DFT results

When Nb3WMo6 (space group P21/m) is calculated with HSE03, the density of states within about 0.4 eV of the Fermi level is 0.447 states/eV per atom.
We ran optB86b-vdW on HfS3SnTe (space group Cm, no. 8) and found that its density of states within about 0.4 eV of the Fermi level is 0.118 states/eV per atom.
When Ti2AlC MAX phase (space group P63/mmc) is calculated with vdW-DF-cx, the density of states within about 0.4 eV of the Fermi level is 0.406 states/eV per atom.
We ran DFT (r2SCAN) on Lu_Y in RhSbY (space group F-43m, no. 216) (substituted fraction x = 1/8) and found that its density of states within about 0.4 eV of the Fermi level is 0.857 states/eV per atom.
We ran MS-PBEl on Cr_Hf (q = 0) in Al6CrHf (space group P4/mmm, no. 123) (32-atom supercell) and found that its density of states within about 0.4 eV of the Fermi level is 0.371 states/eV per atom, its spin polarisation near the Fermi level is -16.05 %, its net spin moment of the cell is 10.94 μB and its largest spin moment on one atom is 2.651 μB.
We ran DFT-PBEsol on CoDyIn5 (space group P4/mmm, no. 123) and found that its density of states within about 0.4 eV of the Fermi level is 0.988 states/eV per atom, its spin polarisation near the Fermi level is -59.30 % and its largest spin moment on one atom is 4.646 μB.
We ran BEEF-vdW on AuCo2V2 (space group P4/mbm, no. 127) and found that its density of states within about 0.4 eV of the Fermi level is 1.022 states/eV per atom.
When a neutral Se-on-Pt antisite in TaPtSe2Te2 (space group P-3m1) (24-atom cell) is calculated with optB88-vdW, the density of states within about 0.4 eV of the Fermi level is 0.390 states/eV per atom.
We ran DFT (LDA) on Bi2In5Te (space group Fmm2, no. 42) and found that its density of states within about 0.4 eV of the Fermi level is 0.443 states/eV per atom.
When Ti_Al (q = 0) in AlGaTi (space group I41/amd, no. 141) (24-atom supercell) is calculated with DFT-PBEsol, the density of states within about 0.4 eV of the Fermi level is 0.562 states/eV per atom.
When C2PSeTi4 (space group P-6m2, no. 187) is calculated with DFT (LDA), the density of states within about 0.4 eV of the Fermi level is 0.446 states/eV per atom.
We ran TASK on Cu2SnZr (space group P63/mmc, no. 194) and found that its density of states within about 0.4 eV of the Fermi level is 0.215 states/eV per atom.
When P_Se in In3Se (space group R-3m, no. 166) (substituted fraction x = 1/7) is calculated with r2SCAN-L, the density of states within about 0.4 eV of the Fermi level is 0.379 states/eV per atom.
When W substituting for Ti in L12 TiAl3 (space group Pm-3m) (12.5% W) is calculated with DFT (r2SCAN), the density of states within about 0.4 eV of the Fermi level is 0.545 states/eV per atom.
When Pt_Rh (next to 12 Rh) in RhRu (space group P-3m1, no. 164) (6.25% Pt substitution) is calculated with DFT-PBEsol, the density of states within about 0.4 eV of the Fermi level is 1.175 states/eV per atom.
When L12 Pt3Ag (space group Pm-3m) is calculated with optB88-vdW, the density of states within about 0.4 eV of the Fermi level is 0.878 states/eV per atom.
We ran SOGGA on Zn_Ni (site 1 of 4) in In2Ni9Sn (space group P4/mmm, no. 123) (substituted fraction x = 1/36) and found that its density of states within about 0.4 eV of the Fermi level is 1.167 states/eV per atom, its net spin moment of the cell is 0.004 μB and its largest spin moment on one atom is 0.000 μB.
We ran hybrid DFT (HSE06) on Ru_Rh in Cu2RhSc (space group P4/mmm, no. 123) (substituted fraction x = 1/8) and found that its density of states within about 0.4 eV of the Fermi level is 0.141 states/eV per atom.
When S4Se4Sn3W (space group R3m, no. 160) is calculated with DFT-PBEsol, the density of states within about 0.4 eV of the Fermi level is 0.435 states/eV per atom.
When Sr_Ca in CaGa4Pd2Ru (space group R-3m, no. 166) (substituted fraction x = 1/4) is calculated with r2SCAN+SOC, the density of states within about 0.4 eV of the Fermi level is 0.387 states/eV per atom.
We ran OFR2 on Mn3Ir (space group Fm-3m) and found that its density of states within about 0.4 eV of the Fermi level is 0.883 states/eV per atom, its spin polarisation near the Fermi level is 1.64 % and its largest spin moment on one atom is 3.917 μB. In the lab, Mn3Ir (phase not stated) shows an ordered moment of 2.6 μB (for Mn).
When Si_Sb in CdSb2 (space group I4122, no. 98) (substituted fraction x = 1/16) is calculated with DFT-PBEsol, the density of states within about 0.4 eV of the Fermi level is 0.398 states/eV per atom.
We ran vdW-DF-cx on Rh_V in paramontroseite vanadium dioxide (substituted fraction x = 1/8) and found that its density of states within about 0.4 eV of the Fermi level is 0.479 states/eV per atom, its spin polarisation near the Fermi level is 69.67 %, its net spin moment of the cell is 5.805 μB and its largest spin moment on one atom is 1.103 μB.
When Vac_Ti (q = 0) (next to 3 C, 2 N and 1 O) in C4N3OTi8 (space group R-3m, no. 166) (32-atom supercell) is calculated with DFT (r2SCAN), the density of states within about 0.4 eV of the Fermi level is 0.272 states/eV per atom.
We ran DFT (LDA) on Si5Sn (space group Cmc21, no. 36) and found that its density of states within about 0.4 eV of the Fermi level is 0.078 states/eV per atom.
We ran DFT (r2SCAN) on a neutral Fe vacancy in Sc4FeRh3 (space group I4/mmm) (32-atom cell) and found that its density of states within about 0.4 eV of the Fermi level is 0.393 states/eV per atom.
We ran EV93 on IrO5W (space group Pm, no. 6) and found that its density of states within about 0.4 eV of the Fermi level is 0.270 states/eV per atom.
We ran DFT (r2SCAN) on CoFe6Ni (space group R-3m, no. 166) and found that its density of states within about 0.4 eV of the Fermi level is 0.463 states/eV per atom, its spin polarisation near the Fermi level is -39.01 % and its largest spin moment on one atom is 2.985 μB.
When Al2CuTi (space group R-3m, no. 166) is calculated with hybrid DFT (HSE06), the density of states within about 0.4 eV of the Fermi level is 0.593 states/eV per atom.
When Cl_B in AlB2-type yttrium diboride (substituted fraction x = 1/16) is calculated with BEEF-vdW, the density of states within about 0.4 eV of the Fermi level is 0.277 states/eV per atom.
When In_Ga in GaGeNi2O6 (space group R3, no. 146) (substituted fraction x = 1/4) is calculated with DFT (r2SCAN), the density of states within about 0.4 eV of the Fermi level is 0.205 states/eV per atom, the spin polarisation near the Fermi level is 99.73 %, the net spin moment of the cell is 12 μB and the largest spin moment on one atom is 1.466 μB.
We ran HSEsol on Pt substituting for Ir in Ir2Rh7 (space group P-31m) (1 in 6) and found that its density of states within about 0.4 eV of the Fermi level is 0.916 states/eV per atom.